According to r2SCAN meta-GGA, YGa2Sn in #123 has an interband part of Im ε(ω) at a photon energy of 3 eV of 13 and an interband part of Im ε(ω) at a photon energy of 5 eV of 6.9.

According to r2SCAN meta-GGA, Ta4AlC2S in P-6m2 has an interband part of Im ε(ω) at a photon energy of 3 eV of 15 and an interband part of Im ε(ω) at a photon energy of 5 eV of 10.

At the r2SCAN meta-GGA level, MnPd6As in #123 shows an interband part of Im ε(ω) at a photon energy of 0.5 eV of 57, an interband part of Im ε(ω) at a photon energy of 0.75 eV of 53, an interband part of Im ε(ω) at a photon energy of 1 eV of 54, an interband part of Im ε(ω) at a photon energy of 1.25 eV of 41, an interband part of Im ε(ω) at a photon energy of 1.5 eV of 32 and an interband part of Im ε(ω) at a photon energy of 2 eV of 29.

According to r2SCAN meta-GGA, YRh6Ga5 in #65 has an interband part of Im ε(ω) at a photon energy of 0.5 eV of 27, an interband part of Im ε(ω) at a photon energy of 0.75 eV of 23, an interband part of Im ε(ω) at a photon energy of 1 eV of 28, an interband part of Im ε(ω) at a photon energy of 1.25 eV of 24, an interband part of Im ε(ω) at a photon energy of 1.5 eV of 19 and an interband part of Im ε(ω) at a photon energy of 2 eV of 16.

According to r2SCAN meta-GGA, Pa2NiC2 in I4/mmm has an interband part of Im ε(ω) at a photon energy of 0.5 eV of 38, an interband part of Im ε(ω) at a photon energy of 0.75 eV of 30, an interband part of Im ε(ω) at a photon energy of 1 eV of 13, an interband part of Im ε(ω) at a photon energy of 1.25 eV of 14, an interband part of Im ε(ω) at a photon energy of 1.5 eV of 13 and an interband part of Im ε(ω) at a photon energy of 2 eV of 19.

According to r2SCAN+rVV10, Tl2PdSe2 in Pbam has an interband part of Im ε(ω) at a photon energy of 0.5 eV of 0.30, an interband part of Im ε(ω) at a photon energy of 0.75 eV of 2.6, an interband part of Im ε(ω) at a photon energy of 1 eV of 14, an interband part of Im ε(ω) at a photon energy of 1.25 eV of 20, an interband part of Im ε(ω) at a photon energy of 1.5 eV of 22 and an interband part of Im ε(ω) at a photon energy of 2 eV of 15.

According to r2SCAN meta-GGA, CdPd2PtO6 in Cmmm has an interband part of Im ε(ω) at a photon energy of 3 eV of 11 and an interband part of Im ε(ω) at a photon energy of 5 eV of 5.1.

At the r2SCAN meta-GGA level, ScNi5Sb in #123 shows an interband part of Im ε(ω) at a photon energy of 3 eV of 13 and an interband part of Im ε(ω) at a photon energy of 5 eV of 7.5.

At the r2SCAN meta-GGA level, shandite-type Ni3Pb2Se2 in R-3m shows an interband part of Im ε(ω) at a photon energy of 3 eV of 12 and an interband part of Im ε(ω) at a photon energy of 5 eV of 9.7.

At the r2SCAN meta-GGA level, ErRuSi in #62 shows an interband part of Im ε(ω) at a photon energy of 0.5 eV of 44, an interband part of Im ε(ω) at a photon energy of 0.75 eV of 31, an interband part of Im ε(ω) at a photon energy of 1 eV of 24, an interband part of Im ε(ω) at a photon energy of 1.25 eV of 22, an interband part of Im ε(ω) at a photon energy of 1.5 eV of 19 and an interband part of Im ε(ω) at a photon energy of 2 eV of 18.

According to r2SCAN meta-GGA, TiW4Si10 in I4/mmm has an interband part of Im ε(ω) at a photon energy of 0.5 eV of 17, an interband part of Im ε(ω) at a photon energy of 0.75 eV of 19, an interband part of Im ε(ω) at a photon energy of 1 eV of 17, an interband part of Im ε(ω) at a photon energy of 1.25 eV of 15, an interband part of Im ε(ω) at a photon energy of 1.5 eV of 12 and an interband part of Im ε(ω) at a photon energy of 2 eV of 13.

According to r2SCAN meta-GGA, MoIrGa in #107 has an interband part of Im ε(ω) at a photon energy of 3 eV of 26 and an interband part of Im ε(ω) at a photon energy of 5 eV of 12.

At the r2SCAN meta-GGA level, Tl2RhF8 in #12 shows an interband part of Im ε(ω) at a photon energy of 0.5 eV of 8.2, an interband part of Im ε(ω) at a photon energy of 0.75 eV of 3.3, an interband part of Im ε(ω) at a photon energy of 1 eV of 2.7, an interband part of Im ε(ω) at a photon energy of 1.25 eV of 2.2, an interband part of Im ε(ω) at a photon energy of 1.5 eV of 2.0 and an interband part of Im ε(ω) at a photon energy of 2 eV of 3.1.

According to r2SCAN+rVV10, NaSrAg2Te4 in #107 has an interband part of Im ε(ω) at a photon energy of 3 eV of 3.6 and an interband part of Im ε(ω) at a photon energy of 5 eV of 9.3.

According to r2SCAN meta-GGA, Ir4PdGa5 in P4/mmm has an interband part of Im ε(ω) at a photon energy of 3 eV of 11 and an interband part of Im ε(ω) at a photon energy of 5 eV of 7.9.

According to r2SCAN meta-GGA, AlB2-type YbB2 has an interband part of Im ε(ω) at a photon energy of 0.5 eV of 49, an interband part of Im ε(ω) at a photon energy of 0.75 eV of 35, an interband part of Im ε(ω) at a photon energy of 1 eV of 27, an interband part of Im ε(ω) at a photon energy of 1.25 eV of 19, an interband part of Im ε(ω) at a photon energy of 1.5 eV of 15 and an interband part of Im ε(ω) at a photon energy of 2 eV of 8.0.

According to r2SCAN meta-GGA, Ca2Ir3PdSi4 in #115 has an interband part of Im ε(ω) at a photon energy of 0.5 eV of 68, an interband part of Im ε(ω) at a photon energy of 0.75 eV of 60, an interband part of Im ε(ω) at a photon energy of 1 eV of 49, an interband part of Im ε(ω) at a photon energy of 1.25 eV of 41, an interband part of Im ε(ω) at a photon energy of 1.5 eV of 27 and an interband part of Im ε(ω) at a photon energy of 2 eV of 13.

At the r2SCAN meta-GGA level, ZnSbF6 in #148 shows an interband part of Im ε(ω) at a photon energy of 0.5 eV of 0.00, an interband part of Im ε(ω) at a photon energy of 0.75 eV of 0.00, an interband part of Im ε(ω) at a photon energy of 1 eV of 0.00, an interband part of Im ε(ω) at a photon energy of 1.25 eV of 0.00, an interband part of Im ε(ω) at a photon energy of 1.5 eV of 0.00 and an interband part of Im ε(ω) at a photon energy of 2 eV of 0.00.

According to r2SCAN meta-GGA, Ba4SrAl5Sn in #187 has an interband part of Im ε(ω) at a photon energy of 3 eV of 15 and an interband part of Im ε(ω) at a photon energy of 5 eV of 4.4.

According to r2SCAN meta-GGA, CaMg2Ge2 in #129 has an interband part of Im ε(ω) at a photon energy of 3 eV of 22 and an interband part of Im ε(ω) at a photon energy of 5 eV of 6.3.

According to r2SCAN meta-GGA, Ca2PtIn in #38 has an interband part of Im ε(ω) at a photon energy of 0.5 eV of 58, an interband part of Im ε(ω) at a photon energy of 0.75 eV of 40, an interband part of Im ε(ω) at a photon energy of 1 eV of 31, an interband part of Im ε(ω) at a photon energy of 1.25 eV of 20, an interband part of Im ε(ω) at a photon energy of 1.5 eV of 14 and an interband part of Im ε(ω) at a photon energy of 2 eV of 7.1.

According to r2SCAN+rVV10, Sc4Bi2SbSe in #10 has an interband part of Im ε(ω) at a photon energy of 3 eV of 13 and an interband part of Im ε(ω) at a photon energy of 5 eV of 7.8.

At the r2SCAN meta-GGA level, Ti3CO3 in #11 shows an interband part of Im ε(ω) at a photon energy of 3 eV of 4.0 and an interband part of Im ε(ω) at a photon energy of 5 eV of 7.4.

At the r2SCAN meta-GGA level, Pd2PtIn in #59 shows an interband part of Im ε(ω) at a photon energy of 3 eV of 10 and an interband part of Im ε(ω) at a photon energy of 5 eV of 5.7.